According to rev-vdW-DF2, I in place of one Al atom 4.2 Å below the Al/Ru-terminated RuAl(110) surface has a perpendicular height of iodine measured from the outermost atoms of the clean surface of -4.20 angstrom, an off-site displacement of I of 0.02 angstrom, a nearest I–Ru separation of 2.58 angstrom, a nearest I–Al separation of 3.09 angstrom, an I Bader charge of 0.14 e and a maximal displacement magnitude among host atoms of 0.14 angstrom.

At the rev-vdW-DF2 level, I substituting for one Ni atom 5.2 Å beneath the (100) surface of ferromagnetic Ni shows a perpendicular height of iodine measured from the outermost atoms of the clean surface of -5.12 angstrom, an off-site displacement of I of 0.08 angstrom, a nearest I–Ni separation of 2.53 angstrom, an I Bader charge of 0.10 e, a Δm of the slab of -2.4 μ_B and a maximal displacement magnitude among host atoms of 0.19 angstrom.